With DFT (PBEsol), we obtain for GeSi2C3 [Cm] a min. Si–1NN distance of 1.908 Å and a maximum first-shell Si–neighbour separation r_max of 1.933 Å.

With DFT (PBEsol), we obtain for GdSiO [C2/m] a min. Si–1NN distance of 2.397 Å and a maximum first-shell Si–neighbour separation r_max of 2.398 Å.

With r2SCAN meta-GGA, we obtain for Si [P21/m] a min. Si–1NN distance of 2.281 Å and a maximum first-shell Si–neighbour separation r_max of 2.394 Å.

With DFT (PBEsol), we obtain for Au4SnSiBi4 [Pm] a min. Si–1NN distance of 2.396 Å and a maximum first-shell Si–neighbour separation r_max of 2.498 Å.

With r2SCAN meta-GGA, we obtain for coesite (silica) a min. Si–1NN distance of 1.600 Å and a maximum first-shell Si–neighbour separation r_max of 1.624 Å.